DFT results

[HSE] monoclinic Mg6TeS5 in C2/m, No. 12: volume per atom = 19.0 Å³/atom
[r²SCAN+rVV10] orthorhombic ordered In1.5Al0.5Cl3 in Cmc21, No. 36: ρ = 3.12 g/cm^3, energy above the lowest-energy combination of other phases = 42 meV per atom, energy of cohesion = 3.28 eV per atom
[r²SCAN] Sc3Co2Ge3 in Cmcm: enthalpy of formation = -0.73 eV per atom
[r²SCAN] layered perovskite K2La2Ti3O10: B0 = 116 GPa
[r²SCAN] FeIr5 in Cmmm: ρ = 20.22 g/cm^3, energy above the lowest-energy combination of other phases = 22 meV per atom, energy of cohesion = 6.78 eV per atom, density of states at the Fermi level = 0.77 per eV per atom
[r²SCAN+rVV10] β-germanium nitride in P63/m, No. 176: elastic shear modulus = 87 GPa, E = 227 GPa [expt.: Ge3N4 (γ, spinel, Fd-3m): shear modulus 141 GPa (nanoindentation)]
[an optimally tuned hybrid (PBE-based, with a spin-orbit correction)] tetragonal Ag2CdSiTe4 in I-4, No. 82: theoretical Eg,dir − Eg,fund (OT hybrid functional) = 0.00 eV
[r²SCAN] V3Re in Fm-3m, (331) surface: vacuum work function = 4.28 eV